Calculated properties

the CO2/α-Al2O3(0001) adsorption system, bare surface (adsorbed without dissociation, 0.73/nm²) was studied in r2SCAN+rVV10, where its shortest O-Al bond length between adsorbate and surface equals 1.87 angstrom, its shortest C-O bond length between adsorbate and surface equals 1.39 angstrom and its largest Δr(C–O) upon adsorption equals 0.118 angstrom.